How well do first-principles methods describe Tb3Co11B4 (P6/mmm)?

Lattice constant c: measured: 9.823 Å (Ce3Co11B4 type, 298 K); 9.828 Å (Ce3Co11B4 type, 298 K) | calculated: PBE 9.725 Å
Lattice constant a: measured: 5.062 Å (Ce3Co11B4 type, 298 K); 5.058 Å (Ce3Co11B4 type, 298 K) | calculated: PBE 5.038 Å